Simulation summary

Task: estimate the r2SCAN meta-GGA result for NaAl4Mo3Re4O27 (Pmc21).
Answer: heat of formation -2.22 eV/atom

Q: What does HSE06 hybrid DFT give for Mg4YKSe4S2 (P-3m1, no. 164) (temperature: 300)?
A: The κL along c at 300 K (HSE06, phonon BTE) is 2.14 W m-1 K-1.